First-principles data

Compound & Case & Method & Remark & Result \\
\hline
surface reaction CH$_{3}$C(CH)C(CH)CH$_{3}$(ads) + O(ads) → CH$_{3}$C(C)C(CH)CH$_{3}$(ads) + OH(ads) on Ru(10-11) & - & harmonic transition-state theory on RPBE//rev-vdW-DF2 & - & log10 of the forward reaction rate per site in s⁻¹ at unit coverages and 200 °C 1.9; log10 of the forward reaction rate per site in s⁻¹ at unit coverages and 300 °C 3.9; log10 of the forward reaction rate per site in s⁻¹ at unit coverages and 400 °C 5.4; lg(k$_{rev}$/s⁻¹) at 300 °C, site-normalised, unit coverages 3.0 \\
*CH$_{3}$COH → *CH$_{2}$COH + *H over Rh(111) & - & harmonic transition-state theory on rev-vdW-DF2 & this method missed its lab check on barriers & log₁₀ of the forward rate constant k$_{f}$ (s⁻¹) at 200 °C 8.0; log₁₀ of the forward rate constant k$_{f}$ (s⁻¹) at 300 °C 8.7; log₁₀ of the forward rate constant k$_{f}$ (s⁻¹) at 400 °C 9.2; lg(k$_{rev}$/s⁻¹) at 300 °C, site-normalised, unit coverages 7.7 \\
dissociation of adsorbed SiCl$_{2}$CH$_{3}$ into adsorbed CH$_{3}$ and SiCl$_{2}$ on the Si-terminated Mo$_{3}$Si(110) surface & - & harmonic transition-state theory on RPBE//rev-vdW-DF2 & - & log₁₀ of the forward rate constant k$_{f}$ (s⁻¹) at 200 °C 0.8; log₁₀ of the forward rate constant k$_{f}$ (s⁻¹) at 300 °C 2.8; log₁₀ of the forward rate constant k$_{f}$ (s⁻¹) at 400 °C 4.3; lg(k$_{rev}$/s⁻¹) at 300 °C, site-normalised, unit coverages 4.0 \\
the reaction CCHCHCO* + O* → CCCHCO* + OH* on W(110) & - & harmonic transition-state theory on rev-vdW-DF2 & this method missed its lab check on barriers; the barrier may be too low, as DFT didn't follow the whole path & log10 of the forward reaction rate per site in s⁻¹ at unit coverages and 200 °C -9.0; log10 of the forward reaction rate per site in s⁻¹ at unit coverages and 300 °C -5.1; log10 of the forward reaction rate per site in s⁻¹ at unit coverages and 400 °C -2.4; lg(k$_{rev}$/s⁻¹) at 300 °C, site-normalised, unit coverages 5.6 \\
the reaction cyclo[C(CH2CH2)CHCHCHCH]* → cyclo[C(CHCH2)CHCHCHCH]* + H* on Mo(110) & - & harmonic transition-state theory on r2SCAN+rVV10//rev-vdW-DF2 & the same calculation in rev-vdW-DF2 missed its lab check on barriers & log₁₀ of the forward rate constant k$_{f}$ (s⁻¹) at 200 °C 13.0; log₁₀ of the forward rate constant k$_{f}$ (s⁻¹) at 300 °C 13.1; log₁₀ of the forward rate constant k$_{f}$ (s⁻¹) at 400 °C 13.1; lg(k$_{rev}$/s⁻¹) at 300 °C, site-normalised, unit coverages 3.4 \\
CH$_{3}$CH$_{2}$CH$_{2}$(ads) → CH$_{3}$CHCH$_{2}$(ads) + H(ads) on Al-terminated Al$_{3}$Ti(110) & - & harmonic transition-state theory on RPBE//rev-vdW-DF2 & - & log₁₀ of the forward rate constant k$_{f}$ (s⁻¹) at 200 °C 0.4; log₁₀ of the forward rate constant k$_{f}$ (s⁻¹) at 300 °C 2.6; log₁₀ of the forward rate constant k$_{f}$ (s⁻¹) at 400 °C 4.1; lg(k$_{rev}$/s⁻¹) at 300 °C, site-normalised, unit coverages 10.2 \\
SiOC(CH$_{3}$)(CHC(CH$_{3}$)(O))* → acac* + Si* on the Ir(211) surface & acac: acetylacetonate & harmonic transition-state theory on RPBE//rev-vdW-DF2 & a much lower path may exist; an earlier saddle may be higher; no saddle, and the path may rise further & log₁₀ of the forward rate constant k$_{f}$ (s⁻¹) at 200 °C 0.0; log₁₀ of the forward rate constant k$_{f}$ (s⁻¹) at 300 °C 2.3; log₁₀ of the forward rate constant k$_{f}$ (s⁻¹) at 400 °C 4.0; lg(k$_{rev}$/s⁻¹) at 300 °C, site-normalised, unit coverages 0.0 \\
reaction EtCpH* → (EtCp)* + H* on Al/Ir-terminated IrAl(110) & EtCpH: 1-ethylcyclopentadiene & harmonic transition-state theory on r2SCAN+rVV10//rev-vdW-DF2 & the same calculation in rev-vdW-DF2 missed its lab check on barriers & log₁₀ of the forward rate constant k$_{f}$ (s⁻¹) at 200 °C 3.6; log₁₀ of the forward rate constant k$_{f}$ (s⁻¹) at 300 °C 5.3; log₁₀ of the forward rate constant k$_{f}$ (s⁻¹) at 400 °C 6.5; lg(k$_{rev}$/s⁻¹) at 300 °C, site-normalised, unit coverages 3.5; base-10 logarithm of the reactive sticking coefficient at 300 °C 0.0 \\